Calculated properties

| Formula | Symmetry | System | Functional | Remark | Result |
|---|---|---|---|---|---|
| AsCu2Ge2P3 | #5 | 600 K | r²SCAN | - | phonon frequency at 50% of cumulative κ_lat (grain size 100 nm) 62 cm^-1; phonon frequency at 90% of cumulative κ_lat (grain size 100 nm) 134 cm^-1 |
| CsPdTe | #12 | 300 K | r²SCAN+rVV10 | metallic, and in good metals electrons carry most of the heat; the lattice part leaves out scattering by electrons, so may be too high | κ_L along a 0.49 W/m·K; κ_L,b 1.5 W/m·K; lattice thermal conductivity along the c axis 0.48 W/m·K |